[PBEsol with a finer k-mesh on r²SCAN+rVV10 geometries] short-circuited TiN(111)/wz-Al0.67Sc0.33N(0001)/TiN(111) heterostructure with each electrode terminated by its Ti plane, 8 cation planes thick, ordered alloy with zigzag chains of the rarer cation, rock-salt TiN strained to fit the film, abrupt single-domain model, polarized from bottom to top, with one N vacancy in the layer of cation plane 2 from the bottom, one per 55 Å², neutral cell (remark: not checked against measurements; the electrode is strained by up to 5.6%): ΔE_vac (ref. N2, 0 K, uncorrected) = 4.48 eV
[PBEsol on r²SCAN+rVV10 geometries] short-circuited IrO2(101)/wz-AlN(0001)/IrO2(101) heterostructure with each electrode terminated by its O plane, 8 cation planes thick, rutile IrO2 strained to fit the film, single domain, polarized from bottom to top, with one N vacancy in the outermost layer at the top interface, one per 50 Å², neutral cell (remark: not checked against measurements; an electrode reconstructed): ΔE_vac (ref. N2, 0 K, uncorrected) = 3.19 eV